When calcium-doped Hf<sub>0.5</sub>Zr<sub>0.5</sub>O<sub>2</sub> in the polar Pca2_1 phase, Ca on 3.12% of cation sites with compensating V_O on 1.56% of O sites ((001)-oriented film, ε = 0% (biaxial), one Zr<sub>16</sub>Hf<sub>15</sub>CaO<sub>63</sub> special quasirandom structure, monodomain, x1 along the long cell axis, x3 along P referenced to fluorite) is calculated with r2SCAN+rVV10 (remark: not checked against measurements), the piezoelectric constant e33 is -1.38 C/m², the piezoelectric constant e31 is -1.28 C/m², the piezoelectric constant e32 is -1.61 C/m², the piezoelectric constant e15 is -0.19 C/m² and the piezoelectric constant e24 is 0.64 C/m². We ran r2SCAN+rVV10 on a lone Cu adatom on the Ga-alloyed W(110) surface, with Ga in 25% of top-layer sites (remark: the added element's arrangement is assumed) and found that its energy change on exchange with a surface atom is 0.076 eV. When the vacancy-Mg pair (V<sub>O</sub>–Mg<sub>Hf</sub>) in polar orthorhombic hafnium dioxide (Pca2<sub>1</sub>) (most stable configuration of each charge state) is calculated with DD-r2SCAN (remark: not checked against measurements), the lowest principal value of the elastic dipole (positive if it expands the crystal) (charge -2, Fermi level at the valence band top) is -4.9 eV, the middle principal value of the elastic dipole (positive if it expands the crystal) (charge -2, Fermi level at the valence band top) is -2.1 eV and the highest principal value of the elastic dipole (positive if it expands the crystal) (charge -2, Fermi level at the valence band top) is 4.6 eV. We ran PBEsol on rescaled r2SCAN geometries on the substitutional-interstitial Ti-H pair (Ti on the Cu site) in copper (Fm-3m) (supercell, N<sub>sites</sub> = 108) (remark: not checked against measurements) and found that its binding energy (of the most stable configuration found, positive if they attract) is 0.092 eV. We ran harmonic transition-state theory on rev-vdW-DF2 on the reaction CH3N* → CH2N* + H* on Al/Ni-terminated NiAl(110) (remark: this method missed its lab check on barriers) and found that its log10 of the forward rate constant in s⁻¹ (200 °C) is 3.7, its log10 of the forward rate constant in s⁻¹ (300 °C) is 5.3, its log10 of the forward rate constant in s⁻¹ (400 °C) is 6.4 and its log10 of the backward rate constant in s⁻¹ (300 °C, per site at unit coverages) is 7.7. When the gas-phase dissociative ionization e⁻ + ZrCp(OH)3 → Zr(OH)3 + Cp⁺ + 2 e⁻ is calculated with ωB97M-V//ωB97X-D3(BJ) (remark: not checked against measurements), the thermochemical threshold energy at 0 K is 12.27 eV. When the SiCl<sub>2</sub> adsorbate on the Si/Ti-terminated Ti<sub>5</sub>Si<sub>3</sub>(0001) facet is calculated with detailed balance with unit sticking on optB88-vdW//rev-vdW-DF2 (remark: the same calculation in rev-vdW-DF2 missed its lab check on binding energies; the program warned about an electronic state; some starts fell apart, so it may be short-lived), the log10 of the desorption rate constant in s⁻¹ (200 °C) is -19.1, the log10 of the desorption rate constant in s⁻¹ (300 °C) is -12.8 and the log10 of the desorption rate constant in s⁻¹ (400 °C) is -8.3. We ran HSE06 (relaxed in HSE06) on O_i in a-In-Ga-O (In:Ga = 2:1) (site forming a peroxide in charge state 0, one O bonded to Ga (1.86 Å) and In (2.17 Å), the other to two In (2.22 and 2.52 Å)) (remark: a learned potential made the glass; not checked against measurements, and a related check on crystals missed; one site in one model; includes a lasting rearrangement of the glass; a lower form of another sort isn't counted) and found that its effective correlation energy U is -1.27 eV. When the reaction H2* → 2 H* on Si-terminated C49-TiSi2(021) (axes a < c < b) is calculated with r2SCAN+rVV10//rev-vdW-DF2 (remark: not checked against measurements), the reaction energy (each species adsorbed separately) is -0.99 eV. We ran scalar-relativistic PBE0 on the isolated neutral C–Tc diatomic system (lowest-energy electronic solution found, vs. two non-interacting atoms) (remark: not checked against measurements) and found that its interaction energy (0.15 Å apart) is 8531.6 eV, its interaction energy (0.2 Å apart) is 5018.8 eV, its interaction energy (0.25 Å apart) is 3214.8 eV, its interaction energy (0.3 Å apart) is 2118.7 eV, its interaction energy (0.35 Å apart) is 1439.3 eV and its interaction energy (0.4 Å apart) is 1009.0 eV. We ran r2SCAN-D4//ωB97X-D3(BJ) on the gas-phase dissociation Mo(C2Me2)(CO)4 → Mo(CO)4 + MeC≡CMe (C2Me2: 2-butyne) (remark: not checked against measurements) and found that its bond dissociation energy at 0 K is 1.77 eV. We ran r2SCAN+rVV10 on TMSCl adsorbed on the clean Ta(110) surface (coverage 0.81 per nm², reacted: split into SiC3H9 (on Ta) and Cl (on Ta), 1 Si-Cl bond opened) (remark: this method missed its lab check; other products may be lower) and found that its reactive adsorption energy from the gas (negative if exothermic) is -3.05 eV. When an oxidative-addition intermediate in the homogeneous gas reaction between Ir(CH<sub>2</sub>CHCH<sub>2</sub>)(CO)<sub>2</sub> and H<sub>2</sub> that produces IrH<sub>2</sub>(CH<sub>2</sub>CHCH<sub>2</sub>)(CO)<sub>2</sub> (spin multiplicity 1, containing both the breaking and the forming bonds) is calculated with ωB97X-D3(BJ), the H-H distance (bond that the reaction breaks) is 0.84 Å, the H-H Mayer bond order (bond that the reaction breaks) is 0.71, the Ir-H distance (shorter bond that the reaction forms) is 1.85 Å, the Ir-H Mayer bond order (shorter bond that the reaction forms) is 0.27, the Ir-H distance (longer bond that the reaction forms) is 1.87 Å and the Ir-H Mayer bond order (longer bond that the reaction forms) is 0.26. When a surface Ti atom (bonded to 5 N, and to S of the adsorbate; 0.1 Å below the adsorbate-free surface's top heavy atom) beside intact adsorbed PhSH on bare TiN(100) (coverage 0.86 per nm²) is calculated with r2SCAN ΔSCF on r2SCAN+rVV10 geometries (remark: its lab check passed, but had no case like this), the core-level Ti 2p3/2 binding-energy shift (relative to the substrate's own line) is 0.07 eV, the initial-state part of the Ti 2p3/2 shift (relative to the substrate's own line) is 0.13 eV and the final-state (screening) part of the Ti 2p3/2 shift (relative to the substrate's own line) is -0.06 eV. When the gas-phase reaction Ti(OMe)4(NCMe) → Ti(OMe)4 + MeCN (NCMe: acetonitrile) is calculated with ωB97M(2)//PBE0-D3(BJ) (remark: not checked against measurements; a ligand is only loosely held), the bond dissociation enthalpy at 298 K is 22.5 kJ/mol. When a GaS monolayer on a polar α-In<sub>2</sub>Se<sub>3</sub> monolayer (2×2/√3×√3 interface, twist θ = 30°, polar sheet strained to commensurability, its P toward GaS, contact on its CN = 4 side) is calculated with r2SCAN+rVV10 (remark: not checked against measurements), the conduction band offset (GaS's edge minus the polar layer's) is 0.656 eV and the conduction band edge of GaS relative to the vacuum below the polar layer is -5.070 eV.